Calculated properties

The reaction [C4H7O2]* + Ru(tmm)(CO)3 → [C4H7O2]Ru(tmm)(CO)2* + CO (Ru(tmm)(CO)3 = tricarbonyl(trimethylenemethane)ruthenium) at a full inhibitor layer of butanoic acid (bound by nPrCOOH + OH* → C4H7O2* + H2O; 3.4 per nm²), less one molecule per cell, on a-SiO2 slab with 4.1 surface OH per nm² (1.45 nm² cell, gas at 10 Pa) was studied in transition-state theory on ωB97M-V//r2SCAN+rVV10 (remark: not checked against measurements; an unconfirmed saddle; one patch of a glass that a learned potential made; the separated products may be too high; the slab has a lower form; with estimated vibrations), where its log10 of the site-normalized net reaction rate in s⁻¹ at 150 °C, with competing channels neglected equals -13.6, its log10 of the site-normalized net reaction rate in s⁻¹ at 250 °C, with competing channels neglected equals -11.3 and its log10 of the site-normalized net reaction rate in s⁻¹ at 350 °C, with competing channels neglected equals -9.7.
Within r2SCAN molecular dynamics, one impact of a neutral 5 eV H atom on Si(100)-(2×1):Br with one Br per dimer Si atom (incident along the normal, aimed at a point 0.1 Å from the highest Si atom, on a line that passes 0.77 Å from Br 2.1 Å above the top and 0.10 Å from Si at the top, slab at 0 K) (remark: not checked against measurements; a longer run might end differently; one trajectory, not a mean) is found to have a relaxed depth of the H that stays (below the host's highest atom, negative above it) of 0.400 Å, a number of the slab's bonds left broken (between the atoms that remain, after relaxing) of 1 and a number of new bonds in the slab (between the atoms that remain, after relaxing) of 0.00.
An O atom (bonded to 3 Ga; 3.20 Å from the defect) at interstitial H (charge -1; as a hydroxyl; nearest metals Ga at 2.4 Å, Ga at 2.5 Å, Ga at 2.5 Å, Ga at 2.6 Å and Ga at 2.9 Å) in am-Ga2O3 was studied in HSE06 on r2SCAN geometries (remark: such values missed their lab check; a learned potential made the glass; metals trap two of the electrons, and in HSE06 such forms are almost never as stable as charge +1), where its ¹⁷O QCC (C_Q) equals 7.11 MHz.
Within hybrid DFT (HSE06), a vacancy of Hf in HfZrO4 [Pc] (polar orthorhombic phase, Hf and Zr in alternate (001) planes, charge -1, spin 1/2, about C1 symmetry, nucleus: Zr with 7 O at 2.05 to 2.33 Å, 4.18 Å from the atom with the most spin) (remark: the state is in doubt) is found to have a ⁹¹Zr quadrupole coupling constant CQ of -26.1 MHz, a ηQ of 0.65 and a net spin within the atom's Voronoi cell of 0.000 electrons.
Within r2SCAN+rVV10, the reaction O-H* + SiH3Me → O-SiH2Me* + H2 (SiH3Me = methylsilane) on a-HfO2 slab with 6.7 surface OH per nm² (1.19 nm² cell) (remark: this method missed its lab check on barriers; one patch of a glass that a learned potential made; other bonds change too) is found to have an activation barrier relative to the adsorbed state of 0.72 eV and an apparent activation energy relative to the separated reactants of 0.13 eV.
Within hybrid DFT (HSE06), Er on Ge's site in zinc-blende GeSi [F-43m] (remark: not converged with the cell's size; a charge may not be stable; not checked against measurements; 4f levels left out) is found to have a (0/+) donor level above the valence band of 0.16 eV, a (0/+) donor level below the conduction band of 0.93 eV, a (-/0) acceptor level above the valence band of 0.25 eV and a (-/0) acceptor level below the conduction band of 0.85 eV.
Within harmonic transition-state theory on RPBE//rev-vdW-DF2, BH3(ads) → BH2(ads) + H(ads) on Mo(110) at a F precoverage of 7.1 nm⁻² (1.12 nm² cell) (remark: the layer rearranges into a higher form than its reference, and a lower one may exist) is found to have a lg(k_fwd/s⁻¹) at 200 °C of 9.8, a lg(k_fwd/s⁻¹) at 300 °C of 10.5, a lg(k_fwd/s⁻¹) at 400 °C of 11.0 and a log10 of the site-normalized backward rate constant in s⁻¹ at unit coverages, 300 °C of 10.0.
solid Cu(S2CNMe2)2 (molecular crystal, space group C2/c, 4 formula units per primitive cell) was studied in r2SCAN+rVV10//rev-vdW-DF2 (remark: the same calculation in rev-vdW-DF2 missed its lab check on differences between like compounds), where its electronic energy change on sublimation (no vibrational terms) equals 159.5 kJ mol⁻¹ and its heat of sublimation at 298 K equals 154.6 kJ mol⁻¹.